First-principles data

We ran LAK with a full core hole on r2SCAN geometries on an O atom (neighbours Ga at 1.81 Å (which has 4 O), Zn at 2.01 Å (4 O), In at 2.17 Å (6 O)) in amorphous multicomponent oxide with In, Ga and Zn cations in a mole ratio of 1:3:2 (defect-free, melt-quenched sample 1, broadened by 1 eV, energy scale aligned to the experimental peak of ZnO) (remark: such values missed their lab check; a learned potential made the glass) and found that its O K-edge absorption threshold (taken at a cross-section of 0.25 Mb) is 531.27 eV, its O K-edge absorption centroid position in the 528–548 eV window is 538.73 eV, its photon energy of the 1st of 4 absorption maxima at the oxygen K edge is 532.8 eV, its energy of the 2nd of 4 peaks in the O K-edge XANES is 535.9 eV, its E_peak (O K-edge absorption, peak 3 of 4) is 540.2 eV and its O K-edge NEXAFS peak position (4th of 4) is 543.1 eV.

We ran transition-state theory on r2SCAN+rVV10 on the reaction O-H* + MoO2Cl2 → O-MoO2Cl* + HCl at a full inhibitor layer of trimethoxy(propyl)silane (bound by Si(nPr)(OMe)3 + H* → SiC5H13O2* + CH4O; 2.5 per nm²) on non-crystalline HfO2 with 6.7 surface OH groups per square nanometer (10 Pa gas pressure, 1.19 nm² cell) (remark: not checked against measurements; from a constrained structure, not a true saddle; one patch of a glass that a learned potential made; other bonds change too; with estimated vibrations) and found that its log₁₀ of the net reaction rate per surface site (s⁻¹) at 250 °C, side reactions ignored is -5.7, its log₁₀ of the net reaction rate per surface site (s⁻¹) at 400 °C, side reactions ignored is -4.6 and its log₁₀ of the net reaction rate per surface site (s⁻¹) at 550 °C, side reactions ignored is -3.9.

When a (110)-oriented surface of tungsten in Im-3m (non-reconstructed) is calculated with RPBE on rescaled PBEsol geometries (remark: not checked against measurements), the surface energy σ is 3.1 J m-2. Experimentally, W (Im-3m) has a mean surface energy of 2.9 J/m² (crystal-vapor).

When the Pt–Pb pair (neutral atoms, isolated) (spin treatment: unrestricted, state: lowest found) is calculated with scalar-relativistic r2SCAN, the number of unpaired electrons (nα − nβ) at r = 1.8 Å is 0.00, the number of unpaired electrons (nα − nβ) at r = 2 Å is 0.00 and the number of unpaired electrons (nα − nβ) at r = 2.2 Å is 0.00.

When the gas-phase dissociation Al(CH2tBu)Cl2 → Al(CH2tBu)Cl + Cl is calculated with r2SCAN-D4//ωB97X-D3(BJ) (remark: not checked against measurements), the BDE(0 K) is 5.00 eV.

We ran ωB97M-V//r2SCAN+rVV10 on the reaction [C5H9O2]* + HfCl4 → Cl* + [C5H9O2]HfCl3 at a full inhibitor layer of pivalic acid (bound by tBuCOOH + OH* → C5H9O2* + H2O; 2.8 per nm²) on amorphous SiO2 with 4.1 OH per nm² (1.45 nm² cell) (remark: not checked against measurements; one patch of a glass that a learned potential made; the slab has a lower form) and found that its ΔE_rxn (separated reactants → adsorbed products) is -0.71 eV and its reaction energy from the separated reactants to the separated products is 0.33 eV.

When Al_Ga-V_Ga in gallium nitride (charge 0, spin 3/2, about Cs symmetry, nucleus: Ga with 4 N at 1.91 to 1.96 Å, 3.83 Å from the atom with the most spin, mean of 2 alike) is calculated with hybrid DFT (HSE06) (remark: the sign means little, as η is near 1), the CQ(⁶⁹Ga) is 7.91 MHz and the ηQ is 0.90.

When the gas-phase ion-pair formation e⁻ + SiH2Ph → SiH2⁻ + Ph⁺ + e⁻ is calculated with B2GP-PLYP-D3(BJ)//ωB97X-D3(BJ) (remark: not checked against measurements), the reaction threshold energy from thermochemistry at 0 K is 10.48 eV.